When a-ZrO$_{2}$/a-Al$_{2}$O$_{3}$ interface with a nearby oxygen vacancy (at a depth of 0.1 Å in amorphous Al$_{2}$O$_{3}$ from interface 1, with 2 Al and 1 Zr nearest neighbors) is calculated with HSE06 (remark: one site in one model; a metastable level; this method missed its lab check), the trap energy E$_{T}$ − E$_{V}$ for the +1/0 transition, with respect to the a-ZrO$_{2}$ valence band is 3.48 eV, the depth of the (+1/0) defect level below the conduction band edge of amorphous ZrO$_{2}$ is 1.59 eV, the trap energy E$_{T}$ − E$_{V}$ for the +1/0 transition, with respect to the a-Al$_{2}$O$_{3}$ valence band is 3.52 eV and the depth of the (+1/0) defect level below the conduction band edge of amorphous Al$_{2}$O$_{3}$ is 1.92 eV.
When a-ZrO$_{2}$/a-SiO$_{2}$ interface with a nearby oxygen vacancy (distance from interface 1 into the amorphous ZrO$_{2}$: 0.3 Å) is calculated with TASK (remark: one site in one model; the glass itself may hold the carrier; the same calculation in HSE06 missed its lab check), the trap energy E$_{T}$ − E$_{V}$ for the 0/-1 transition, with respect to the a-ZrO$_{2}$ valence band is 4.18 eV and the trap energy E$_{T}$ − E$_{V}$ for the -1/-2 transition, with respect to the a-ZrO$_{2}$ valence band is 4.34 eV.